Within optB88-vdW, ZnInAlTe4 (space group I-4) is found to have a Debye temperature (elastic) of 189.7 K.
Zn4CdSe4Te (space group Imm2) was studied in PBEsol (remark: doubtful), where its ε∞ (isotropic average) equals 8.059 and its orientationally averaged refractive index in the long-wavelength limit equals 2.839.
HfTaW4C4 (space group P2/m) was studied in HSE06, where its V/N equals 12.0 Å^3/atom.
Tl2Al2SSe3 (space group P3m1) (biaxial ε∥ = -3%, (0001) plane) was studied in PET-OMat-S (machine-learned potential), where its lowest zone-center optical phonon frequency (negative if imaginary) equals 26.25 cm⁻¹.
Within TASK, W2Mo2SSe7 (space group P3m1) is found to have a calculated smallest direct gap of 0.757 eV.
Within r2SCAN, MgIn2Te4 (space group I4/m) is found to have an electron effective mass m* of 0.27 mₑ.
Within PBEsol, Ti2WC2Si (space group P6_3/mmc) is found to have a density of electronic states g(E) within roughly 0.4 eV on either side of the Fermi level of 0.476 states/eV per atom, a G_VRH of 139.5 GPa, a Hill-averaged Young's modulus of 346.1 GPa, an elastic stiffness constant C11 of 384.0 GPa, an elastic stiffness constant C12 of 119.5 GPa and an elastic stiffness constant C13 of 161.9 GPa.
LaAu2Al (space group R-3m) was studied in HSE12s, where its calculated band gap equals 0.00 eV.